Computed values

## Ge2Mg4N8SiSn (P1), shear strain of +2.25% between the [001] and [100] directions
DFT-PBE results
calculated band gap: 2.4 eV

## spinel cadmium indate
DFT-PBE results
shear modulus (Hill average): 44.34 GPa
Young's modulus (Hill average): 119.1 GPa
elastic constant C11: 165.2 GPa
elastic constant C12: 107.1 GPa
elastic constant C44: 58.88 GPa